Computed values

Calculations on the reaction WOF4* → WOF3* + F* on Si-terminated tetragonal WSi2(112) with rev-vdW-DF2 (remark: the saddle is mainly another motion than the bond's breaking) yield a W–F distance in the transition state, breaking bond of 2.22 angstrom, an imaginary frequency of the transition state (magnitude, rigid slab) of 55 cm^-1, a net QTAIM charge on the adsorbate in the transition state of -1.02 e and a ZPE difference between transition state and initial state of -0.03 eV.